## Ta$_{5}$N$_{6}$ in P6$_{3}$/mcm, interstitial Cd atom
r2SCAN meta-GGA results
remark: not checked against measurements; the ideal crystal is unstable in this method
solution energy (against bulk Cd): 4.29 eV

## vitreous TiSi$_{2}$O$_{6}$, one Xe atom, deepest energy well in a single cell, centered 2.59 Å from the closest atom of the undisturbed matrix, with a closest contact of 2.99 Å between Xe and O
PBE0-D3(BJ) on r²SCAN+rVV10 geometries results
remark: not checked against measurements; a learned potential made the glass; bonds of the glass change; counted from a lower form of the glass
solution energy (from the free gas, negative if bound): 0.46 eV

## an extra Co atom in amorphous Ge2As3Se5, charge +3, Fermi level at mid-gap, mean over cells' lowest sites
HSE06 on r²SCAN geometries results
remark: not checked against measurements; a learned potential made the glass; an electronic state is unsure; the guest binds to a flaw of the glass in some cells; charge or spin leaves the guest in some cells
solution energy (against a free Co atom): -1.35 eV

## Mo3Al in Pm-3n, Ga on Mo's site
RPBE on r²SCAN geometries results
remark: not checked against measurements
solution energy (against bulk Ga and bulk Mo): 1.29 eV

## excess Zn atom in non-crystalline MgSiO$_{3}$, charge state +1, E$_{F}$ at midgap, averaged over the lowest-energy site of each cell
r2SCAN meta-GGA results
remark: not checked against measurements; a learned potential made the glass
solution energy (against bulk Zn): 0.74 eV
solution energy (against a free Zn atom): -0.74 eV

## an extra Zr atom in amorphous Ru72B28, relaxed from the largest voids, mean over sites
r2SCAN meta-GGA results
remark: not checked against measurements; a learned potential made the glass
solution energy (against bulk Zr): -0.94 eV

## amorphous HfAl2O5, one triplet O2 molecule, at one cell's lowest site, centred 0.75 Å from the nearest atom of the undisturbed glass, closest contact O to Al 2.02 Å
rev-vdW-DF2 on r²SCAN+rVV10 geometries results
remark: not checked against measurements; a learned potential made the glass; bonds of the glass change; the search can miss sites where the gas takes an electron or reacts; the gas is partly an ion, which semilocal DFT favours; some of the gas's spin passes to the glass
solution energy (from the free gas, negative if bound): 0.26 eV

## hafnium diboride (HfB$_{2}$) in P6/mmm, Be incorporated on the Hf sublattice, rich limits from the elemental reference phases or the onset of spontaneous vacancy formation, neglecting secondary compound phases
optB86b-vdW on r²SCAN geometries results
remark: not checked against measurements; may not be converged with the cell's size
solution energy (Hf-rich, Be from bulk Be): 4.27 eV
solution energy (B-rich, Be from bulk Be): 1.14 eV